Simulation summary

bare TiN(100) surface versus an amorphous SiO₂ surface with 4.1 OH per nm², initial uptake of trimethylindium with no inhibitor, precursor supplied at 10 Pa
functional: transition-state theory on optB88-vdW//r2SCAN+rVV10 (no better than guessing on published processes)
remark: r2SCAN+rVV10 missed its lab check on sticking probabilities; first steps on ideal surfaces, not a film's selectivity; one patch of a glass that a learned potential made; the limits are for a further step that takes 1 s or no time; the slab has a lower form; this approach missed its lab check on selectivity
lower bound on log₁₀(r_TiN(100)/r_SiO₂) at 150 °C: -6.5
lower bound on log₁₀(r_TiN(100)/r_SiO₂) at 250 °C: -8.8
lower bound on log₁₀(r_TiN(100)/r_SiO₂) at 350 °C: -9.5
upper end of the estimated range of log10 of the TiN(100)-to-SiO₂ uptake rate ratio at 150 °C: 0.0
upper end of the estimated range of log10 of the TiN(100)-to-SiO₂ uptake rate ratio at 250 °C: -0.1
upper end of the estimated range of log10 of the TiN(100)-to-SiO₂ uptake rate ratio at 350 °C: -0.3